Calculated properties

crystal  symmetry  theory  computed bandgap [eV]
CoZr6Cl15  Im-3m  hybrid DFT (HSE06)  1.85
CsPaP₂O₈  P3̄  hybrid DFT (HSE06)  4.52
Mo₆Th₂SrK₂O₂₄  P1̄  DFT (r2SCAN)  2.97
YAl3C3  P63/mmc  hybrid DFT (HSE06)  0.60